CaIr2GaSi [#129]
functional: DFT (r2SCAN)
colour CIELAB (L*): 79
colour CIELAB (a*): 1
colour CIELAB (b*): 4
colour CIELAB (C*): 4

HfCoNi2 [P4/mmm]
functional: DFT (r2SCAN)
colour CIELAB (L*): 84
colour CIELAB (a*): -5
colour CIELAB (b*): 3
colour CIELAB (C*): 6

ordered YSe0.75S0.25 [#65]
functional: DFT (r2SCAN)
colour CIELAB (L*): 80
colour CIELAB (a*): -1
colour CIELAB (b*): 29
colour CIELAB (C*): 29

URh6Pb [#123]
functional: DFT (r2SCAN)
colour CIELAB (L*): 82
colour CIELAB (a*): 2
colour CIELAB (b*): -1
colour CIELAB (C*): 2